DFT results

At the r2SCAN level, the (0001) surface of TlAl2S3 (No. 164) shows a work function of 6.0 eV.
According to r2SCAN, the (0001) surface of Ta2Ga2C (No. 164) has a work function of 4.4 eV.
According to r2SCAN+D4, the (210) surface of erbium dichloride (ErCl2) (No. 216) has a work function of 3.0 eV.
According to r2SCAN, the (10-14) surface of Sc2TeS (No. 166) has a work function of 3.0 eV.
At the r2SCAN level, the (110) surface of Ba2FeWO6 (No. 225) shows a work function of 3.5 eV.
According to r2SCAN, the (112) surface of BaRhPdInPb (No. 129) has a work function of 3.6 eV.
According to r2SCAN, the (110) surface of Ti6InGa2 (No. 12) has a work function of 4.4 eV.
At the r2SCAN level, the (110) surface of Zr4BN (No. 65) shows a work function of 4.3 eV.
According to r2SCAN, the (10-10) surface of NiCu2Al3 (No. 164) (non-spin-polarized) has a work function of 4.6 eV.
According to r2SCAN, the (0001) surface of BaTh2N3 (P-3m1) has a work function of 2.7 eV.
At the r2SCAN level, the (211) surface of RuIr3O8 (No. 71) shows a work function of 5.3 eV.
According to r2SCAN, the (310) surface of AgAu4 (I4/m) has a work function of 4.9 eV.
At the r2SCAN level, the (331) surface of Mn2TaGa (Fm-3m) shows a work function of 4.0 eV.
At the r2SCAN level, the (231) surface of Mg2RhB6 (No. 55) shows a work function of 4.2 eV.
According to r2SCAN, the (10-12) surface of Pd3Ga2Sn4 (No. 164) has a work function of 4.4 eV.
At the r2SCAN level, the (112) surface of ZrCuSi (No. 62) shows a work function of 4.2 eV.
At the r2SCAN level, the (110) surface of TaNiAs (Pnma) (no spin) shows a work function of 4.8 eV.
At the r2SCAN level, the (10-1) surface of Nb3WIr2Pt6 (No. 5) shows a work function of 5.0 eV.
According to r2SCAN, the (021) surface of ZrFe4Si2 (No. 58) has a work function of 4.1 eV.
According to r2SCAN, the (0001) surface of Au2Ti6N5 (No. 166) has a work function of 4.2 eV.
According to r2SCAN, the (0001) surface of Ag3O (P-31m) has a work function of 4.7 eV.
At the r2SCAN level, the (001) surface of VB3 (C2/m) shows a work function of 6.5 eV.
According to r2SCAN, the (10-10) surface of tungsten triboride (WB3) (No. 194) has a work function of 5.8 eV.
At the r2SCAN level, the (112) surface of VWMn2Fe2AlSi (No. 115) (non-spin-polarized) shows a work function of 4.8 eV.